Simulation summary

We ran r²SCAN on AlInPAs in R3m, #160 (-0.8% (11-20) biaxial strain) and found that its hole mass (harmonic mean over directions) is 0.225 m_e.

When InGaSb2 in P3m1 is calculated with PET-OMat-S (machine-learned potential), the lowest optical phonon at the zone centre (negative if imaginary) is 32.11 cm⁻¹.

We ran PBE on PdCuAl2 in P-3m1, #164 (at the lattice parameters of AuCuAl2) and found that its density of states within about 0.2 eV of the Fermi level is 0.491 states/eV per atom and its mean Fermi velocity is 7.934 10⁵ m/s.

When WP in P63mc is calculated with r²SCAN, the density of states within about 0.2 eV of the Fermi level is 0.611 states/eV per atom and the mean Fermi velocity is 4.627 10⁵ m/s.